Computed values

[GGA-PBEsol] Cs2Li2ThO4 (C2/m), on the lattice of Rb2Li2ThO4: calculated smallest direct gap = 2.838 eV
[HISS] cubic ScNi4Cu (F-43m), pressure: 4 GPa: density of states within about 0.2 eV of the Fermi level = 0.391 states/eV per atom
[WC] trigonal TaV2W3C3 (P3m1), using the TaNb2W3C3 cell parameters: density of states within about 0.2 eV of the Fermi level = 0.450 states/eV per atom
[MACE-MPA-0 (machine-learned potential)] monoclinic Ag3In2GaO6 (C2/m): formation energy = -1.24 eV/atom